Computed values

AuScTe3 (C2/m), no spin | r2SCAN+rVV10 | volume per atom 30.5 Å3/atom
MnRuO3(SO4) (P-1) | r2SCAN+U+rVV10 | volume per atom 12.2 Å3/atom
SnCF₈ (P4̄2₁m, no. 113) | r2SCAN+rVV10 | volume per atom 12.7 Å3/atom
Ag3InGeO5 (C2/m) | r2SCAN | volume per atom 13.5 Å3/atom
Ba₄Lu₂O₄(O₂)₃ (C2/m, no. 12) | r2SCAN | volume per atom 16.1 Å3/atom
Sr2In3N2 (C2/m) | r2SCAN | volume per atom 21.4 Å3/atom
Mn2IrPd5 (P4/mmm) | r2SCAN | volume per atom 14.7 Å3/atom
PmTaBr₈ (P1̄, no. 2) | r2SCAN+rVV10 | volume per atom 32.3 Å3/atom
AlBN₂ (P2₁, no. 4) | r2SCAN | volume per atom 9.3 Å3/atom
ScIrSi (Pnma) | r2SCAN | volume per atom 15.9 Å3/atom
Cr2GaGe (P4/nmm) | r2SCAN | volume per atom 15.3 Å3/atom
InGeO (R-3m) | r2SCAN | volume per atom 16.6 Å3/atom
YSe₂F (P2₁, no. 4) | r2SCAN+rVV10 | volume per atom 22.9 Å3/atom
Hg₃Bi₂P₄ (C2/m, no. 12) | r2SCAN+rVV10 | volume per atom 25.1 Å3/atom
Ta₂N (I4₁/amd, no. 141) | r2SCAN | volume per atom 13.2 Å3/atom
Ru₄C (R3̄m, no. 166) | r2SCAN | volume per atom 12.1 Å3/atom